Simulation summary

Q: What does r2SCAN+U give for Cr2NiGeO6 (Pnma, No. 62)?
A: The D_calc is 5.22 g cm⁻³ and the ΔE vs. competing phases is 108 meV/atom.

Task: estimate the r2SCAN+rVV10 result for RuSbTe4 (P2/m).
Answer: D_calc 7.36 g cm⁻³, ΔE vs. competing phases 47 meV/atom, cohesive energy 3.46 eV atom⁻¹ and N(EF) 0.25 per eV per atom

Task: estimate the r2SCAN+U+rVV10 result for BiCoMn2O6 (P21/m).
Answer: D_calc 7.20 g cm⁻³ and ΔE vs. competing phases 34 meV/atom

Q: What does DFT-r2SCAN give for Sc2LaGe3 (P-1, No. 2)?
A: The D_calc is 5.58 g cm⁻³, the ΔE vs. competing phases is 73 meV/atom, the cohesive energy is 4.79 eV atom⁻¹ and the N(EF) is 0.51 per eV per atom.

Task: estimate the DFT-r2SCAN result for Sn3AlMn2Si3 (I4/mmm, No. 139).
Answer: D_calc 6.09 g cm⁻³, ΔE vs. competing phases 106 meV/atom, cohesive energy 3.84 eV atom⁻¹ and N(EF) 0.24 per eV per atom

Task: estimate the DFT-r2SCAN result for LuNi4Sn2 (I4/mcm).
Answer: D_calc 9.76 g cm⁻³, ΔE vs. competing phases 27 meV/atom, cohesive energy 4.56 eV atom⁻¹ and N(EF) 0.54 per eV per atom

Task: estimate the DFT-r2SCAN result for Ti11Ni9Pt4 (C2/c).
Answer: D_calc 9.17 g cm⁻³, ΔE vs. competing phases 7 meV/atom, cohesive energy 5.47 eV atom⁻¹ and N(EF) 0.65 per eV per atom

Q: What does r2SCAN+rVV10 give for BiSi2O4 (R32, No. 155)?
A: The D_calc is 4.23 g cm⁻³, the ΔE vs. competing phases is 81 meV/atom and the cohesive energy is 5.91 eV atom⁻¹.

Task: estimate the r2SCAN+rVV10 result for K2SiC23N(PF6)F6 (P1).
Answer: D_calc 2.32 g cm⁻³ and ΔE vs. competing phases 31 meV/atom

Q: What does DFT-r2SCAN give for LaCu2InO5 (I4/mcm)?
A: The D_calc is 7.21 g cm⁻³, the ΔE vs. competing phases is 136 meV/atom and the cohesive energy is 4.91 eV atom⁻¹.

Task: estimate the r2SCAN+rVV10 result for NbY2S5 (P-1, No. 2).
Answer: D_calc 4.32 g cm⁻³, ΔE vs. competing phases 76 meV/atom and cohesive energy 5.76 eV atom⁻¹

Q: What does r2SCAN+rVV10 give for B24C3O2 (Cm, No. 8)?
A: The D_calc is 2.59 g cm⁻³, the ΔE vs. competing phases is 11 meV/atom and the cohesive energy is 6.63 eV atom⁻¹.